Simulation summary

SrZnOTe (P63mc), +0.75% biaxial strain in the (10-10) plane
functional: r2SCAN
low-frequency dielectric constant: 11